{"compound": "HfSiO4 in non-crystalline form", "system": "reaction Hf-O + HBr → Hf-Br + H-O of one molecule with one Hf-O bond, at one 1.99 Å bond selected for a low transition-state energy, attacked Hf coordinated by 5 O, leaving O by 1 Si and 1 Hf, Hf–O–Si angle 109°", "method": "PBE0-D3(BJ) on r2SCAN+rVV10 geometries", "remark": "a learned potential made the glass; the attacked bond doesn't fully break", "calculated Γ-point band gap of the cell at the transition state [eV]": 5.95, "calculated Γ-point band gap of the product supercell [eV]": 5.54}
{"compound": "freestanding (100)-oriented nonpolar Pbcn ZrO2 thin film with a thickness of 6 cation layers", "system": "top and bottom surfaces each with 1 O swapped for as many NH per 29 Å², Miller indices of the 5.0 × 5.6 × 5.2 Å cell", "method": "r2SCAN+rVV10", "remark": "not checked against measurements; the Pbcn crystal isn't quite a minimum; it may have no barrier to the lower form; only metastable", "γ_surf (mean of both faces, relative to the crystal and free NH3 and H2O at 0 K) [J/m²]": 2.75, "E_rel w.r.t. bulk monoclinic P21/c, NH3(g) and H2O(g) at 0 K [meV per cation]": 973.5, "excess energy over the most stable geometry identified for the same slab [meV per cation]": 128}
{"compound": "nitrogen-substituted Hf0.5Zr0.5O2 in the antipolar orthorhombic Pbca structure (3.12% of anion sites substituted, compensating vacancies on 1.56% of oxygen sites)", "system": "lattice-matched to the polar phase's (111) plane under 0% biaxial strain, own minimum-energy orientation, cation disorder from a single Hf16Zr16O61N2 SQS", "method": "HSE06 on r2SCAN+rVV10 geometries", "remark": "not checked against measurements", "calculated band gap (counting any defect levels) [eV]": 4.64}
{"compound": "amorphous HfO2/amorphous In2O3 heterostructure", "system": "Hf atom (bonded to 6 O at 1.94 to 2.22 Å; 2.4 Å from the defect's centre; 0.7 Å into the amorphous HfO2 from the interface) at an O vacancy (charge +2; 1.3 Å into the amorphous In2O3 from the interface) in a stack", "method": "PBEsol ΔSCF on HSE06 geometries", "remark": "atoms' shifts narrowly missed their lab check; one small model of the interface; includes a wider rearrangement of the stack; the frozen core made Hf's shifts 21% too large in test molecules", "Hf 4f binding energy shift with respect to the same atom without the defect [eV]": 0.07, "Hf 4f initial-state shift referenced to the same atom without the defect [eV]": 0.03, "final-state (screening) contribution to the Hf 4f binding energy shift relative to the same atom in the defect-free structure [eV]": 0.04}
{"compound": "In-Ga-Zn oxide (amorphous, 5:1:3 metal atomic ratio)", "system": "O atom (bonded to 4 In; 2.70 Å from the defect) (the lower in shift of 2 such) at an O vacancy holding one H (charge -1; as H on metal; the missing O was bonded to 4 In; nearest metals In at 1.8 Å, In at 1.9 Å, In at 2.1 Å, In at 2.8 Å and Ga at 3.7 Å)", "method": "DFT-r2SCAN", "remark": "not checked against measurements; a learned potential made the glass; it may ionize in a larger cell; metals trap two of the electrons, and in HSE06 such forms are almost never as stable as charge +1; without the cell's charged background, about 0.2 eV higher per unit of positive charge; with the core hole its sign may differ", "O 1s XPS binding energy shift (initial-state approximation) referenced to the mean of all O sites in the defect-free film [eV]": -0.10, "initial-state contribution to the O 1s binding energy shift, referenced to the same atom with no defect present [eV]": -0.02}
{"compound": "β-Si3N4(10-10) with 4.5 NH2 and 4.5 NH per nm²", "system": "band of the umbrella of CH3 bonded to Si (3 modes per cell) at the reacting site after the step N-H* + SiMe3(NMe2) → N-SiMe3* + HNMe2, 1.3 nm² cell", "method": "rev-vdW-DF2", "remark": "such values missed their lab check in r2SCAN+rVV10; the product may have lower forms", "intensity-weighted mean harmonic frequency [cm^-1]": 1238}
{"compound": "Al-substituted Pbca HfO2 (antipolar orthorhombic), Al/(all cations) = 12.5%, compensating O vacancy site fraction = 3.12%", "system": "lattice-matched to the polar phase's (001) plane under +2% biaxial strain, own minimum-energy orientation, cation disorder from a single Hf28Al4O62 SQS", "method": "HSE06 on r2SCAN+rVV10 geometries", "remark": "not checked against measurements; a more distorted form of the stress-free polar phase is lower", "ΔE vs. polar Pca21 film [meV per formula unit]": 41.3}
{"compound": "β-ZrF4(100) + 1 ZrF4 unit", "system": "reaction Zr(HCOO)* + F* + HCOOH(g) → Zr(HCOO)2* + HF(g) at the added Zr atom (originally bonded to 6 F), 1.54 nm² slab cell", "method": "HSE06-D3(BJ)//r2SCAN+rVV10", "remark": "not checked against measurements", "reaction energy of ligand uptake [eV]": -0.41}
{"compound": "MgO", "space_group": "Fm-3m", "system": "Ti on Mg's site next to a vacancy of Mg, charge +2, spin 1, about C2v symmetry, nucleus: O with 5 Mg at 2.04 to 2.07 Å, 3.03 Å from the atom with the most spin, mean of 2 alike", "method": "DFT-HSE06", "remark": "HSE06, which gave the structure, may spread the hole too far", "¹⁷O principal hyperfine coupling constant (smallest in magnitude) [MHz]": 1.19, "¹⁷O A-tensor eigenvalue of intermediate magnitude [MHz]": 3.13, "oxygen-17 hyperfine interaction tensor eigenvalue farthest from zero [MHz]": -25.4, "A_iso^core(¹⁷O) [MHz]": 8.47}
{"compound": "hydrogenated amorphous silicon carbide (SiC:H) with 42% H (modelled as Si40C44H60)", "system": "reaction Si-Si + H2S → Si-SH + H-Si of one molecule with one Si-Si bond, at one 2.39 Å bond picked for a low product, with the attacked Si bonded to 2 C and 2 Si, and the leaving Si to 1 H, 2 C and 1 Si at angles of 98°, 116° and 116° to the bond, before the molecule comes", "method": "r2SCAN+rVV10", "remark": "the glass is a bond-switching model", "q_Bader(attacked Si) [e]": 1.65, "leaving Si Bader charge [e]": 2.00}
{"compound": "amorphous Ga-Zn-O with Ga:Zn = 1:5", "system": "Ga atom (bonded to 4 O; 3.68 Å from the defect) at interstitial H (charge +1; as a hydroxyl; nearest metals Zn at 2.4 Å, Zn at 2.6 Å, Zn at 3.1 Å, Ga at 3.1 Å and Zn at 3.1 Å)", "method": "HSE06 on r2SCAN geometries", "remark": "such values missed their lab check; a learned potential made the glass", "⁷¹Ga NMR quadrupolar coupling parameter C_Q [MHz]": -13.3}
{"compound": "a shorted capacitor of polar (Pca21) Hf0.5Zr0.5O2 (001) between N-ended TiN(111) electrodes", "system": "8 cation planes thick, ordered alloy, rock-salt TiN strained to fit the film, abrupt single-domain model, polarization counted from cubic fluorite, with 1 O added for each outermost cation at its top interface", "method": "LDA on r2SCAN+rVV10 geometries", "remark": "not checked against measurements; an electrode reconstructed", "ΔE (Pup state minus P_down state) [J/m²]": 0.31}
{"compound": "h-boron nitride", "system": "O–vacancy defect pair (O_N–V_B), at the measured lattice, charge -1, spin 1/2, about C2v symmetry, nucleus: B with 3 N at 1.44 to 1.46 Å, 3.8 Å from the atom with the most spin, mean of 2 alike", "method": "r2SCAN on HSE06 geometries", "nuclear quadrupole coupling constant of ¹¹B [MHz]": 3.70, "N↑ − N↓ in the atom's Voronoi cell [electrons]": 0.004}
{"compound": "gaseous Cr(CO)4(NMe3)", "system": "name: tetracarbonyl(trimethylamine)chromium", "method": "ωB97X-D3(BJ)", "max. bond angle C-Cr-N [deg]": 162}
{"compound": "the gas-phase protolysis GeH4 + (CH3)3CNH2 → GeH3NHC(CH3)3 + H2", "method": "ωB97X-D3(BJ)", "298 K reaction entropy at 1 bar [J/(mol K)]": -23.2, "zero-point vibrational energy contribution to the heat of reaction [kJ/mol]": -16.5}
{"compound": "wurtzite-type ZnO containing Y at 12.5% of cation sites and charge-balancing cation vacancies at 6.25% of cation sites", "system": "0 GPa, one Zn39Y6O48 quasirandom supercell, spatially uniform +P to −P switching through P6_3/mmc", "method": "HSE06 on r2SCAN+rVV10 geometries", "remark": "not checked against measurements; includes an atom's hop to another site", "ferroelectric switching barrier [meV per formula unit]": 133.2}
{"compound": "amorphous In-Zn-O with In:Zn = 1:2", "system": "O atom (bonded to 1 In and 3 Zn; 2.73 Å from the defect) at an O vacancy holding one H (charge +1; as H on metal; the missing O was bonded to 1 In and 3 Zn; nearest metals Zn at 1.7 Å, Zn at 2.0 Å, Zn at 2.3 Å, In at 2.8 Å and In at 3.1 Å)", "method": "DFT-r2SCAN", "remark": "not checked against measurements; a learned potential made the glass; includes a lasting rearrangement of the glass; without the cell's charged background, about 0.2 eV higher per unit of positive charge; with the core hole its sign may differ", "O 1s XPS binding energy shift (initial-state approximation) referenced to the mean of all O sites in the defect-free film [eV]": 0.08, "initial-state contribution to the O 1s binding energy shift, referenced to the same atom with no defect present [eV]": 0.13}
{"compound": "uncovered (111) face of rhodium", "system": "surface Rh atom (bonded to 9 Rh, and to C of the adsorbate; level with the adsorbate-free surface's top heavy atom; one of 6 alike) beside the adsorbed product of the step AlMe2* → AlMe* + Me* (earlier: AlMe3 monomer dissociates at its bond to Me), areal coverage of 1.01 per square nanometer", "method": "r2SCAN ΔSCF on r2SCAN+rVV10 geometries", "remark": "its lab check passed, but had no case like this; the product may have lower forms", "BE(Rh 3d5/2) relative to the Fermi edge with single-line experimental calibration [eV]": 306.97, "EB(Rh 3d5/2) − EB(substrate Rh 3d5/2) [eV]": -0.25, "Rh 3d5/2 CLS in the initial-state approximation, relative to the substrate peak [eV]": -0.31, "core-hole screening contribution to the Rh 3d5/2 BE shift relative to the substrate signal [eV]": 0.06}
{"compound": "amorphous In-Ga-Zn oxide (In:Ga:Zn = 3:2:1)", "system": "O atom (bonded to 3 In, 1 Ga and 1 Zn at 1.92 to 2.51 Å), defect-free, quenched sample 5", "method": "DFT-r2SCAN", "remark": "such values missed their lab check; a learned potential made the glass", "¹⁷O quadrupole coupling C_Q (eQV_zz/h) [MHz]": 3.08, "quadrupolar asymmetry": 0.60}
{"compound": "interstitial H in amorphous In-Zn oxide (In:Zn = 1:3)", "system": "153-atom sample no. 7", "method": "DD-PBE0 + transition-state theory with r2SCAN prefactors", "remark": "a learned potential made the glass; the activation energy is too high, to judge by measurements", "log₁₀(D / cm² s⁻¹) in charge state +1 at 100 °C": -17.5, "log₁₀(D / cm² s⁻¹) in charge state +1 at 200 °C": -14.0}
{"compound": "bare α-quartz SiO2(0001) closed by siloxane bridges", "system": "etch step (*O)2SiF2 + HF(g) + NH3(g) → (*O)SiF3 + *OH + NH3(g) (HF breaking the Si-O back bond, with NH3 as the proton's relay; once the site has reacted with 2 HF), A_cell = 1.44 nm²", "method": "HSE06-D3(BJ)//r2SCAN+rVV10 with a ωB97M-V cluster correction", "remark": "r2SCAN+rVV10 missed its lab check on barriers; a barrierless path may exist; a higher saddle may lie on the way; the saddle covers only a later part of the step", "E_act (measured from the beginning of the reaction pathway) [eV]": 0.35, "ΔETS vs. isolated reactants [eV]": -0.91}
{"compound": "otherwise clean AlN(10-10)", "system": "reaction Zn(C2H5)2(g) + NH2* → NH(ZnC2H5)* + C2H6(g) (exchange with a surface group; the two bonds swap partners) at a surface Al atom, a neighbouring N bears H, 1.23 nm² cell", "method": "r2SCAN+rVV10", "difference in surface-normal dipole per cell, reacted surface without any gaseous product minus the step's starting surface (positive towards the vacuum) [e Å]": -0.08}
{"compound": "amorphous In-Ga-Zn oxide (In:Ga:Zn = 2:2:1)", "system": "mean spectrum of 8 random O atoms, defect-free, quenched sample 8, 1 eV broadening, energy scale calibrated to ZnO's measured peak", "method": "LAK with a full core hole on r2SCAN geometries", "remark": "not checked against measurements; a learned potential made the glass", "O K-edge XANES peak height (absolute cross section, peak 1 of 2) [Mb]": 0.90, "O K-edge XAS peak cross-section (peak 2 of 2) [Mb]": 0.84}
{"compound": "magnesium aluminate spinel", "space_group": "Fd-3m", "system": "Er replacing Al (Er_Al)", "method": "DFT-r2SCAN", "QTAIM charge of the Er atom with the defect in the 0 charge state [e]": 2.12}
{"compound": "HfZrO4", "space_group": "P-1", "system": "Pt on Hf's site, an ordered alloy", "method": "DFT-HSE06", "Pt–O nearest-neighbour bond length for charge +2 [Å]": 1.92, "Pt off-site displacement, q = +2 [Å]": 0.07, "Pt–O nearest-neighbour bond length for charge +1 [Å]": 1.90, "Pt off-site displacement, q = +1 [Å]": 0.31, "Pt–O nearest-neighbour bond length for charge 0 [Å]": 1.95, "Pt off-site displacement, q = 0 [Å]": 0.30}
{"compound": "hydroxylated anatase TiO2(001) surface (4.7 terminal OH/nm²)", "system": "surface O atom (bonded to Ti; accepting an H bond from O; 0.4 Å below the adsorbate-free surface's top heavy atom) beside reacted Ti(NMe2)4 (turned into C8H25N4Ti (with H from the slab, on O)), areal coverage of 0.78 per square nanometer", "method": "r2SCAN+rVV10", "remark": "the real surface's full reconstruction is left out; other products may be lower", "interatomic distance between bonded O and Ti atoms [Å]": 1.69, "d(H···A) of the H-bond accepted from O [Å]": 1.39}
{"compound": "amorphous In-Ga-Zn oxide (In:Ga:Zn = 10:1:1)", "system": "O atom (bonded to 4 In; 3.49 Å from the defect) at interstitial H (charge +1; as a hydroxyl; nearest metals Zn at 2.5 Å, In at 2.8 Å, In at 2.9 Å, In at 3.0 Å and In at 3.0 Å)", "method": "LAK on r2SCAN geometries", "remark": "such values missed their lab check; a learned potential made the glass; the structure isn't a minimum in HSE06; includes a lasting rearrangement of the glass", "¹⁷O quadrupole coupling C_Q (eQV_zz/h) [MHz]": -2.92}
{"compound": "Al3Ir", "space_group": "P63/mmc", "system": "free-standing 3.1 nm thick (0001) film, 24 atomic layers, both faces Al-terminated and cut 1.32 Å above the next Al/Ir layer", "method": "DFT-r2SCAN", "remark": "magnetic here, unlike the bulk, perhaps spuriously", "largest atomic moment, m_max [μ_B]": 0.12, "min. on-site moment μ_min (negative if antiparallel to μ_max) [μ_B]": 0.00, "signed sum of atomic magnetic moments in the 32-atom cell [μ_B]": 0.52}
{"compound": "AlCu3", "space_group": "Pmmn", "system": "C–vacancy defect pair (C_i–V_Cu), Cu(4e) vacancy, axes chosen with b > a", "method": "PBEsol + defect scattering theory", "remark": "not checked against measurements", "isotropic average of the dilute-limit defect resistivity per at.% [μΩ cm per at.%]": 12.6}
{"compound": "zinc-blende gallium arsenide", "space_group": "F-43m", "system": "Ga–vacancy defect pair (Ga_As–V_As), μ_tot(q = +1) = 0 μB, μ_tot(q = 0) = 1 μB, q = 0 in a metastable atomic configuration", "method": "r2SCAN + one-dimensional multiphonon theory with HSE06 coupling", "remark": "near or past the s-wave limit, so it only shows fast capture; depends on where the coupling is taken; such values missed their lab check badly, and real capture can be far faster", "hole trapping cross-section at 300 K, direct multiphonon mechanism, trap charge 0 before capture [cm²]": 1.4e-13}
{"compound": "gold (Au)", "space_group": "Fm-3m", "system": "Ta_Au at the 60° 1/2⟨110⟩ dislocation, dislocation with b = 1/2⟨110⟩ lying along ⟨110⟩ in the (111) slip plane, defect–image distance 8.7 Å along the line", "method": "DFT-PBEsol", "nearest-neighbor distance of Ta at the dislocation core [Å]": 2.76, "Löwdin atomic charge of Ta at the dislocation core [e]": -0.15, "core-centre distance of the minimum-energy site [Å]": 1.3, "excess Voronoi volume of the lowest-energy site, evaluated in the undecorated dislocation core [%]": -0.9}
{"compound": "β-gallium oxide", "space_group": "C2/m", "system": "Ge–Zn defect pair (Ge_Ga–Zn_Ga), charge +1, spin 1/2, on the Ga site with 4 O at a mean 1.84 Å and the Ga site with 4 O at a mean 1.84 Å, about C1 symmetry, nucleus: Ge with 4 O at 1.74 to 1.78 Å, part of the defect, 4.73 Å from the atom with the most spin", "method": "r2SCAN on HSE06 geometries", "germanium-73 quadrupole coupling constant (QCC) [MHz]": -18.5, "N↑ − N↓ in the atom's Voronoi cell [electrons]": 0.000}